{"formula": "zinc-blende GaP", "sg": "F-43m", "case": "Si on P's site", "xc": "r2SCAN with HSE06 band edges", "remark": "this method missed its lab check", "transition level ε(-/0) measured from the VBM [eV]": 0.21, "transition level ε(-/0) measured down from the CBM [eV]": 2.05, "measured": "GaP (zincblende, F-43m): defect level above the valence band = 0.21 eV (for Si, acceptor, P site)"}
{"formula": "CHC(O)CO adsorbed on Cu(111)", "xc": "rev-vdW-DF2", "remark": "this method missed its lab check", "formation energy taking CH₄(g), H₂O(g) and H₂(g) as reference states [eV]": 6.28}
{"formula": "ferroelectric o-phase (Pca21) Hf₀.₅Zr₀.₅O₂ (001) layer between two grounded Ir (110) contacts", "case": "8-cation-layer film, cation-ordered, fcc Ir electrodes strained to the film's lattice, monodomain, sharp interfaces, polarization referenced to the cubic fluorite phase", "xc": "PBEsol on r2SCAN+rVV10 geometries", "remark": "the same calculation in HSE06 missed its lab check", "electron barrier Φe at the interface with negative bound polarization charge [eV]": 1.97, "electron injection barrier at the electrode to which the polarization points [eV]": 2.06, "hole SBH at the interface on the tail side of the polarization vector [eV]": 2.07, "p-type Schottky barrier with polarisation pointing towards the interface [eV]": 1.98}
{"formula": "gaseous TeMe(NiPr2)", "xc": "PBE0-D3(BJ)", "dipole moment μ [D]": 0.89, "E(HOMO) [eV]": -5.76, "theoretical HOMO-LUMO energy gap [eV]": 5.23, "zero point energy [kJ/mol]": 605.9, "S°(298 K) [J/(mol K)]": 471, "calculated harmonic wavenumber of the strongest IR absorption band [cm⁻¹]": 3134}
{"formula": "gaseous Zr(C8H16NO)4 (C8H16NO has SMILES CC(C)N=C([O-])C(C)(C)C)", "case": "from the crystal with space group Cc, 2 formula units per primitive cell", "xc": "rev-vdW-DF2", "permanent dipole moment [D]": 0.01, "lowest normal-mode frequency (harmonic) [cm⁻¹]": 18, "mean Zr–O bond distance [Å]": 2.211, "mean Zr–N bond distance [Å]": 2.315}
{"formula": "the aqueous equilibrium [MoO3F(H2O)2]⁻ ⇌ [MoO3F(OH)(H2O)]²⁻ + H⁺", "xc": "PBE0-D3(BJ)/SMD//B3LYP-D4 with 12 explicit outer waters", "remark": "the same calculation in ωB97M-V/SMD missed its lab check; the method's mean absolute error on like measurements is 2.2 log units", "pK_a at 25 °C": 7.6}
{"formula": "a-Ga₂O₃", "case": "one H2 molecule", "xc": "r2SCAN on r2SCAN+rVV10 geometries", "remark": "not checked against measurements; a learned potential made the glass; for the intact gas, which may also react with the glass", "median permeation barrier over 5 cells (highest point on the lowest-barrier path through the glass, relative to the free gas) [eV]": 1.90}
{"formula": "decomposition of adsorbed Al(N(CH₃)₂)2Cl to adsorbed Al(N(CH₃)₂)2 and adsorbed Cl on CoAl(110) terminated by both Al and Co", "xc": "rev-vdW-DF2", "remark": "this method puts whole depositions too far uphill", "reaction energy E_rxn, non-interacting separate adsorbates [eV]": 0.03}
{"formula": "vapor-phase elimination of atomic F from SiHFBrI to give SiHBrI", "xc": "PBE0-D3(BJ)//ωB97X-D3(BJ)", "remark": "not checked against measurements", "bond dissociation energy at 0 K [eV]": 6.13}
{"formula": "β-Si₃N₄", "sg": "P6₃/m, No. 176", "case": "oxygen-oxygen pair (Oᵢ–Oᵢ), charge -1, spin 1/2, about C1 symmetry, nucleus: Si with 4 N at 1.72 to 1.74 Å, 2.61 Å from the atom with the most spin", "xc": "HSE06", "∫(ρ↑ − ρ↓) dV over the atom's Voronoi cell [electrons]": 0.022, "local s-channel spin population (PAW-sphere projection) [electrons]": 0.006, "p contribution to the site's PAW-sphere spin magnetisation [electrons]": 0.012, "d contribution to the site's PAW-sphere spin magnetisation [electrons]": 0.004}
{"formula": "aqueous Si-O scission with F⁻ as the etching species (Si(OH)₃-OSiH₃ cluster for SiO₂)", "case": "with 4 extra explicit water molecules and 1 M etchant, via an associative route", "xc": "ωB97M-V/C-PCM//B3LYP-D4", "remark": "this method missed its lab check", "ΔGRC relative to isolated reactants (T = 25 °C) [kJ/mol]": 1.0, "G_rel of the 1st TS (forming Si–F bond, 25 °C, zero at separated reactants) [kJ/mol]": 34.5, "ΔGIM relative to the sum of the isolated reactants (adduct intermediate, T = 25 °C) [kJ/mol]": 14.8, "G_rel(TS2) at 25 °C (Si–O bond rupture, isolated reactants = 0) [kJ/mol]": 51.7, "product-complex free energy at 25 °C, referenced to the free reactants [kJ/mol]": 18.0}
{"formula": "the gas-phase reaction Si2H6 → SiH4 + SiH2", "xc": "transition-state theory on ωB97M(2)//ωB97M-V with Lindemann falloff", "remark": "the same calculation in ωB97M-V missed its lab check on main-group rates; the saddle lies below the separated products", "log10(k_max / s⁻¹) at 300 °C in 100 Pa N₂, with k_max an upper bound on the rate constant": -4.1}
{"formula": "amorphous In-Ga-Zn oxide (In:Ga:Zn = 4:2:3)", "case": "O atom (bonded to 1 In, 1 Ga and 2 Zn; 2.89 Å from the defect) at an O vacancy holding two H (charge +2; as one H on metal and a hydroxyl; the missing O was bonded to 4 In; nearest metals In at 2.1 Å, In at 2.3 Å, In at 2.6 Å, In at 2.6 Å and In at 3.3 Å)", "xc": "r2SCAN", "remark": "such values missed their lab check; a learned potential made the glass", "C_Q (e²qQ/h) of ¹⁷O [MHz]": -2.49, "electric field gradient asymmetry parameter": 0.73}
{"formula": "HCOOH(a) → HCO(a) + OH(a) on Rh(111) precovered with 9.9 × 10¹⁴ CO/cm²", "case": "surface cell area 1.01 nm²", "xc": "harmonic transition-state theory on rev-vdW-DF2", "remark": "this method missed its lab check on clean surfaces' barriers; the barrier may be too high, as the path starts above the reactants' lowest state", "log10(kf/s⁻¹) at 200 °C": -3.0, "log10(kf/s⁻¹) at 300 °C": -0.4, "log10(kf/s⁻¹) at 400 °C": 1.4, "log10(k_rev/s⁻¹) at 300 °C, per site at unit coverages": 6.8, "log10 γ (reaction probability per gas-phase collision with the surface, no blocking by the layer, 300 °C)": -10.1}
{"formula": "t-Hf₀.₅Zr₀.₅O₂:La (P42/nmc) with 6.25% La on the cation sublattice and 1.56% charge-compensating V_O on the O sublattice", "case": "lattice-matched to the polar phase's (111) plane under -3% biaxial strain, own minimum-energy orientation, cation disorder from a single Hf₁₅Zr₁₅La₂O₆₃ SQS", "xc": "r2SCAN+rVV10", "remark": "the tetragonal cell is distorted, and is tetragonal only on average", "volume/cation [Å^3]": 34.86, "(σxx + σyy)/2 with z along the plane normal, tensile positive [GPa]": 0.7}
{"formula": "the gas-phase reaction NiMe2(cod) → NiMe2 + cod", "case": "cod: 1,5-cyclooctadiene", "xc": "CCSD(T)//PBE0-D3(BJ)", "remark": "not checked against measurements; a ground state's spin is unsure; a large T1 diagnostic", "bond dissociation enthalpy, ΔH_298 [kJ/mol]": 230.9}